Computed values

We ran DFT-r2SCAN on Zr at the La position in hexagonal Ru3LaSi2 (P6/mmm, #191) (substituted fraction x = 1/9) (remark: doubtful: the cells may differ in a second way, such as a distortion that only some of them made, so their differences needn't come from the stated change) and found that its substitution energy is 1.25 eV.
We ran DFT-r2SCAN on Bi at the Si position (site 2 of 2) in tetragonal GeSi5N8 (I-4, #82) (substituted fraction x = 1/20) (remark: doubtful: it includes the strain energy of another functional's geometry) and found that its substitution energy is 6.90 eV.
We ran DFT-PBEsol on Al substituting for C in FeCSe3 (R-3c) (1 in 6) and found that its substitution energy is -2.97 eV.
We ran DFT-r2SCAN on vanadium at the Zr position in tetragonal CrZr2B2 (P4/mbm, #127) (substituted fraction x = 1/12) (remark: not the ground state; doubtful: it includes the strain energy of another functional's geometry) and found that its substitution energy is 0.36 eV.
We ran DFT (LDA) on S at the N position (next to 3 Ga and 1 In) in rhombohedral Al2GaIn2N5 (R3m, #160) (substituted fraction x = 1/15) (remark: doubtful: it includes the strain energy of another functional's geometry) and found that its substitution energy is 1.23 eV.
When In at the Al position in tetragonal Al4ZnMgO8 (I-4m2, #119) (substituted fraction x = 1/8) is calculated with DFT-PBEsol (remark: doubtful), the substitution energy is 4.60 eV.
We ran PET-OMAD-S (machine-learned potential) on Ta at the Nb position (site 4 of 4) in trigonal Nb4Se7Te (P3m1, #156) (substituted fraction x = 1/12) (remark: doubtful: it includes the strain energy of another functional's geometry) and found that its substitution energy is 0.15 eV.
We ran PET-OMat-S (machine-learned potential) on B at the C position (site 1 of 2) in tetragonal Si4C3Ge (I-42m, #121) (substituted fraction x = 1/12) and found that its substitution energy is 0.24 eV.
When Sn substituting for Ga in GaAlNP (P3m1) (1 in 9) is calculated with PBE+D3 (remark: doubtful: it includes the strain energy of another functional's geometry), the substitution energy is 2.29 eV.
When Sb substituting for Sn (10-fold site) in Au2CdHfSn2 (R3m) (1 in 8) is calculated with PET-OMAD-S (machine-learned potential), the substitution energy is 0.42 eV.
When In at the Mo position in orthorhombic ReMoS2Te2 (Imm2, #44) (substituted fraction x = 1/4) is calculated with DFT-r2SCAN, the substitution energy is 1.65 eV.
When Bi at the Se position (site 2 of 2) in γ-GaSe (R3m, #160) (substituted fraction x = 1/14) is calculated with PBE+D3(BJ), the substitution energy is 2.02 eV.
We ran SevenNet-0 (machine-learned potential) on La at the Zr position in monoclinic TiZr2Se6 (C2/m, #12) (substituted fraction x = 1/6) (remark: doubtful: it includes the strain energy of another functional's geometry) and found that its substitution energy is -0.12 eV.
We ran PBE+D3(BJ) on P at the S position (next to 3 W) in hexagonal WNbS4 (P-6m2, #187) (substituted fraction x = 1/16) and found that its substitution energy is 1.84 eV.
We ran PW91 on Pb at the In position (site 1 of 2) in trigonal Ga2In2Se3Te (P3m1, #156) (substituted fraction x = 1/8) (remark: doubtful: it includes the strain energy of another functional's geometry) and found that its substitution energy is 1.13 eV.
When Ta at the Nb position in orthorhombic MoNbN2 (Pmm2, #25) (substituted fraction x = 1/8) is calculated with DFT-PBE, the substitution energy is 0.03 eV.
We ran DFT-r2SCAN on Ga at the Sn position in monoclinic SnGe2O6 (C2/c, #15) (substituted fraction x = 1/4) and found that its substitution energy is 1.90 eV.
When B at the C position in orthorhombic SiC (Imm2, #44) (+2.25% biaxial strain in the (110) plane, 1/16 doping) is calculated with PET-OMAD-S (machine-learned potential), the substitution energy is 1.71 eV.
When C at the N position (site 1 of 6) in trigonal AlIn5N6 (P3m1, #156) (substituted fraction x = 1/18) is calculated with DFT-r2SCAN, the substitution energy is 3.16 eV.
When P at the In position in rhombohedral GaInO3 (R3c, #161) (substituted fraction x = 1/8) is calculated with DFT (LDA), the substitution energy is 2.22 eV.
We ran PET-OMat-S (machine-learned potential) on Ca at the Ba position in tetragonal ZrHfBa2O6 (P4/mmm, #123) (substituted fraction x = 1/6) and found that its substitution energy is 0.56 eV.
When Y at the Sc position in NiAs-type ScTe (+1% biaxial strain in the (0001) plane, 1/18 doping) is calculated with DFT-PBE (remark: doubtful: it includes the strain energy of another functional's geometry), the substitution energy is -0.20 eV.
We ran AM05 on La at the Ca position (next to 1 Ge and 3 Si) in orthorhombic Ca2Sr2SiGe (Pmn2_1, #31) (substituted fraction x = 1/8) (remark: doubtful: it includes the strain energy of another functional's geometry) and found that its substitution energy is 0.44 eV.
We ran DFT (LDA) on Cl at the C position (next to 4 Ti and 2 W) in triclinic Ti5WC6 (P-1, #2) (substituted fraction x = 1/18) and found that its substitution energy is 1.00 eV.